Calculated properties

RPBE run on (20-1)-oriented intermetallic Sr2Cd3Ga surface (space group Cm, monoclinic) (remark: on the first side of (20−1), next to Cd, Ga and Sr) finished: dissociation barrier of adsorbed N2 (RPBE) = 2.59 eV, RPBE energy barrier for dissociative chemisorption of N2(g) = 2.46 eV, DFT-RPBE energy of side-by-side N2 dissociation products = 1.08 eV, DFT-RPBE transition state energy for dissociative chemisorption of N2 = 2.463 eV
RPBE run on (110)-oriented intermetallic TiMn3 surface (space group Cm, monoclinic) (remark: on the Ti2Mn side of (110), next to Mn and Ti) finished: dissociation barrier of adsorbed N2 (RPBE) = 0.65 eV, DFT-RPBE energy of side-by-side N2 dissociation products = -3.51 eV
RPBE run on SrGaGe (strontium gallium germanide) (space group P63/mmc, hexagonal), (10-14) slab (remark: on (10−14), next to Ga and Sr) finished: dissociation barrier of adsorbed N2 (RPBE) = 2.22 eV, RPBE energy barrier for dissociative chemisorption of N2(g) = 2.11 eV, DFT-RPBE energy of side-by-side N2 dissociation products = 2.11 eV, DFT-RPBE transition state energy for dissociative chemisorption of N2 = 2.111 eV
RPBE run on Ca3RhGa3 (space group C2/m), (20-1) surface (remark: on (20−1), next to Ca and Ga) finished: dissociation barrier of adsorbed N2 (RPBE) = 1.61 eV, RPBE energy barrier for dissociative chemisorption of N2(g) = 1.47 eV, DFT-RPBE energy of side-by-side N2 dissociation products = -0.54 eV, DFT-RPBE transition state energy for dissociative chemisorption of N2 = 1.468 eV
RPBE run on (111)-oriented intermetallic TiMnBe4 surface (space group F-43m, cubic) (remark: on the Ti side of (111), next to Be, Mn and Ti) finished: dissociation barrier of adsorbed N2 (RPBE) = 0.06 eV, DFT-RPBE energy of side-by-side N2 dissociation products = -3.68 eV
RPBE run on HfZrN (hafnium zirconium nitride) (space group P3m1, trigonal), (10-11) slab (remark: on the HfN side of (10−11), next to Hf and Zr) finished: dissociation barrier of adsorbed N2 (RPBE) = 0.42 eV, DFT-RPBE energy of side-by-side N2 dissociation products = -4.99 eV
RPBE run on Ho5GaS4 (holmium gallium sulfide) (space group I4/m, tetragonal), (310) slab (remark: on (310), next to Ga and Ho) finished: dissociation barrier of adsorbed N2 (RPBE) = 0.80 eV, DFT-RPBE energy of side-by-side N2 dissociation products = -1.25 eV
RPBE run on Sr2NiGe3 (strontium nickel germanide) (space group Fmmm, orthorhombic), (111) slab (remark: on (111), next to Ge and Sr) finished: dissociation barrier of adsorbed N2 (RPBE) = 2.53 eV, RPBE energy barrier for dissociative chemisorption of N2(g) = 2.42 eV, DFT-RPBE energy of side-by-side N2 dissociation products = 1.42 eV, DFT-RPBE transition state energy for dissociative chemisorption of N2 = 2.415 eV
RPBE run on (11-2)-oriented intermetallic Ru3Ir7 surface (space group C2/m, monoclinic) (remark: on (11−2), next to Ir and Ru) finished: dissociation barrier of adsorbed N2 (RPBE) = 2.36 eV, RPBE energy barrier for dissociative chemisorption of N2(g) = 1.99 eV, DFT-RPBE energy of side-by-side N2 dissociation products = 0.94 eV, DFT-RPBE transition state energy for dissociative chemisorption of N2 = 1.987 eV
RPBE run on Y3RhGa3 (space group Cmcm), (001) surface (remark: on the first side of (001), next to Ga, Rh and Y) finished: dissociation barrier of adsorbed N2 (RPBE) = 0.31 eV, DFT-RPBE energy of side-by-side N2 dissociation products = -1.35 eV
RPBE run on Fe3Co4Ge (iron cobalt germanide) (space group P4/mmm, tetragonal), (112) slab (remark: on (112), next to Co and Fe) finished: dissociation barrier of adsorbed N2 (RPBE) = 1.53 eV, RPBE energy barrier for dissociative chemisorption of N2(g) = 1.43 eV, DFT-RPBE energy of side-by-side N2 dissociation products = -0.38 eV, DFT-RPBE transition state energy for dissociative chemisorption of N2 = 1.425 eV
RPBE run on K2MnP2 (space group Ibam), (010) surface (remark: on (010), next to K, Mn and P) finished: dissociation barrier of adsorbed N2 (RPBE) = 2.49 eV, RPBE energy barrier for dissociative chemisorption of N2(g) = 2.43 eV, DFT-RPBE transition state energy for dissociative chemisorption of N2 = 2.427 eV
RPBE run on U (space group Cmcm), (001) surface (remark: on (001)) finished: dissociation barrier of adsorbed N2 (RPBE) = 0.57 eV, DFT-RPBE energy of side-by-side N2 dissociation products = -2.94 eV
RPBE run on ScTi2N2 (scandium titanium nitride) (space group R-3m, rhombohedral), (01-15) slab (remark: on (01−15), next to Ti) finished: dissociation barrier of adsorbed N2 (RPBE) = 0.51 eV, DFT-RPBE transition state energy for dissociative chemisorption of N2 = -1.726 eV, DFT-RPBE energy of side-by-side N2 dissociation products = -4.50 eV
RPBE run on (041)-oriented intermetallic La2Rh2Au surface (space group Cmmm, orthorhombic) (remark: on (041), next to La and Rh) finished: dissociation barrier of adsorbed N2 (RPBE) = 2.60 eV, RPBE energy barrier for dissociative chemisorption of N2(g) = 2.48 eV, DFT-RPBE transition state energy for dissociative chemisorption of N2 = 2.48 eV
RPBE run on Ru3Ir (space group P63/mmc), (0001) surface (remark: on (0001), next to Ir and Ru) finished: dissociation barrier of adsorbed N2 (RPBE) = 2.20 eV, RPBE energy barrier for dissociative chemisorption of N2(g) = 1.87 eV, DFT-RPBE energy of side-by-side N2 dissociation products = 1.10 eV, DFT-RPBE transition state energy for dissociative chemisorption of N2 = 1.871 eV
RPBE run on Mn3NiP2 (space group Pmc21), (102) surface (remark: on the second side of (102), next to Mn, Ni and P) finished: dissociation barrier of adsorbed N2 (RPBE) = 2.42 eV, RPBE energy barrier for dissociative chemisorption of N2(g) = 2.22 eV, DFT-RPBE energy of side-by-side N2 dissociation products = 0.66 eV, DFT-RPBE transition state energy for dissociative chemisorption of N2 = 2.224 eV
RPBE run on Pr2Rh5B4 (praseodymium rhodium boride) (space group Fmmm, orthorhombic), (010) slab (remark: on (010), next to B, Pr and Rh) finished: dissociation barrier of adsorbed N2 (RPBE) = 1.32 eV, RPBE energy barrier for dissociative chemisorption of N2(g) = 0.55 eV, DFT-RPBE energy of side-by-side N2 dissociation products = -1.21 eV, DFT-RPBE transition state energy for dissociative chemisorption of N2 = 0.55 eV
RPBE run on (100)-oriented intermetallic Ba6Mg23 surface (space group Fm-3m, cubic) (remark: on the Ba4Mg3 side of (100), next to Ba and Mg) finished: dissociation barrier of adsorbed N2 (RPBE) = 1.49 eV, RPBE energy barrier for dissociative chemisorption of N2(g) = 0.37 eV, DFT-RPBE energy of side-by-side N2 dissociation products = -1.51 eV, DFT-RPBE transition state energy for dissociative chemisorption of N2 = 0.372 eV
RPBE run on (010)-oriented intermetallic ScZr2Ni surface (space group Cmcm, orthorhombic) (remark: on (010), next to Sc and Zr) finished: dissociation barrier of adsorbed N2 (RPBE) = 0.77 eV, DFT-RPBE energy of side-by-side N2 dissociation products = -4.07 eV
RPBE run on Zr3InN (zirconium indium nitride) (space group Cmcm, orthorhombic), (130) slab (remark: on (130), next to In and Zr) finished: dissociation barrier of adsorbed N2 (RPBE) = 1.02 eV, DFT-RPBE transition state energy for dissociative chemisorption of N2 = -0.476 eV
RPBE run on In2Ti5N3 (indium titanium nitride) (space group R-3m, rhombohedral), (0001) slab (remark: on the Ti side of (0001), next to Ti) finished: dissociation barrier of adsorbed N2 (RPBE) = 0.71 eV, DFT-RPBE energy of side-by-side N2 dissociation products = -4.27 eV
RPBE run on (110)-oriented full-Heusler Fe2TiSi surface (remark: on (110), next to Fe and Ti) finished: dissociation barrier of adsorbed N2 (RPBE) = 1.83 eV, RPBE energy barrier for dissociative chemisorption of N2(g) = 0.50 eV, DFT-RPBE transition state energy for dissociative chemisorption of N2 = 0.496 eV
RPBE run on MnCo5Al4 (space group P4/mmm), (110) surface (remark: on (110), next to Co and Mn) finished: dissociation barrier of adsorbed N2 (RPBE) = 1.55 eV, RPBE energy barrier for dissociative chemisorption of N2(g) = 1.02 eV, DFT-RPBE transition state energy for dissociative chemisorption of N2 = 1.023 eV